At the MS2 level, a 2D sheet of InBiPBr shows an E_vac − E_F of 4.85 eV.
At the GGA-PBE level, a 2D sheet of NbMo2S3Se3 (+0.5% biaxial strain in its plane) (remark: doubtful) shows an E_vac − E_F of 5.45 eV.
According to DFT-LDA, a 2D sheet of GeSc2Se2Te2 (remark: doubtful) has an E_vac − E_F of 5.20 eV.
According to GGA-PBEsol, a 2D sheet of Ga2Se2Te (on the lattice of Sb2Se2Te) (remark: doubtful) has an E_vac − E_F of 5.93 eV.
According to GGA-PBE, a 2D sheet of NiSe (+4% biaxial strain in its plane) has an E_vac − E_F of 4.63 eV.
At the GGA-PBEsol level, a 2D sheet of MnFeSSe (+1.2% uniaxial strain in its plane, at right angles to a shortest lattice vector) (remark: doubtful) shows an E_vac − E_F of 4.52 eV.
At the GGA-PBEsol level, a 2D sheet of VMoSeTe3 (+2.4% biaxial strain in its plane) (remark: doubtful) shows an E_vac − E_F of 5.16 eV.
At the PW91 level, a 2D sheet of NbWTe4 (+3% uniaxial strain in its plane, at right angles to a shortest lattice vector, other dimensions held) shows an E_vac − E_F of 4.96 eV.
According to GGA-PBE, a 2D sheet of WSe2 (on the lattice of PtSe2) has an E_vac − E_F of 4.93 eV.
According to r²SCAN, a 2D sheet of TaWSe4 has an E_vac − E_F of 5.43 eV.
According to GGA-PBE, a 2D sheet of PbSTe (on the lattice of SnSTe) (remark: doubtful) has an E_vac − E_F of 5.28 eV.
According to GGA-PBEsol, a sheet of NbSeTe (on the lattice of ReSeTe) has an E_vac − E_F of 4.92 eV.
At the GGA-PBEsol level, a sheet of Ti2GeO2 (remark: doubtful) shows an E_vac − E_F of 5.28 eV.
According to GGA-PBEsol, a 2D sheet of Ga2SeTe2 has an E_vac − E_F of 5.08 eV.
According to GGA-PBE, a 2D sheet of HfNbS4 (+2% biaxial strain in its plane) has an E_vac − E_F of 5.42 eV.
At the r2SCAN+D3(BJ) level, a 2D sheet of SbAlSe2Te (on the lattice of SbGaSe2Te) (remark: doubtful) shows an E_vac − E_F of 5.54 eV.
At the WC level, a 2D sheet of CoPS3 shows an E_vac − E_F of 4.78 eV.
According to HSEsol, a 2D sheet of VSe2 (+1% uniaxial strain along a shortest lattice vector) (remark: not the ground state; doubtful: this k-mesh is coarse for a metal) has an E_vac − E_F of 5.26 eV.
At the GGA-PBE level, a 2D sheet of HfSnS2Se2 (on the lattice of TiSnS2Se2) shows an E_vac − E_F of 6.02 eV.
According to PBE+SOC, a 2D sheet of Nb2CO2 has an E_vac − E_F of 5.67 eV.
According to GGA-PBEsol, a 2D sheet of RuOCl2 (+1% biaxial strain in its plane) has an E_vac − E_F of 5.82 eV.
At the PBEsol+U level, a 2D sheet of CoCrS2I2 (remark: doubtful) shows an E_vac − E_F of 5.44 eV.
At the r²SCAN level, a 2D sheet of CdGeSe3 (remark: doubtful) shows an E_vac − E_F of 6.39 eV.
According to GGA-PBE, a 2D sheet of Nb2Te3Se (remark: doubtful) has an E_vac − E_F of 4.73 eV.
According to r²SCAN, a 2D sheet of ZnSiS3 (remark: doubtful) has an E_vac − E_F of 5.32 eV.
At the GGA-PBE level, a 2D sheet of Mo2ReS5Se (+2% uniaxial strain along a shortest lattice vector) (remark: doubtful) shows an E_vac − E_F of 4.45 eV.
At the PBEsol+SOC level, a sheet of HfTiS2Se2 (+0.8% uniaxial strain along a shortest lattice vector) (remark: doubtful) shows an E_vac − E_F of 5.45 eV.
According to DFT-LDA, a 2D sheet of HfTaSn2S8 (+0.75% biaxial strain in its plane) has an E_vac − E_F of 6.03 eV.
At the GGA-PBEsol level, a sheet of GeSb2S4 (+0.5% biaxial strain in its plane) (remark: doubtful) shows an E_vac − E_F of 5.07 eV.
According to GGA-PBEsol, a 2D sheet of SnWS4 has an E_vac − E_F of 5.55 eV.
According to GGA-PBEsol, a 2D sheet of NiTe (remark: doubtful) has an E_vac − E_F of 4.41 eV.
At the GGA-PBEsol level, a 2D sheet of Ti2Pt2S4Te3Se (on the lattice of Sn2Pt2S4Te3Se) (remark: doubtful) shows an E_vac − E_F of 5.03 eV.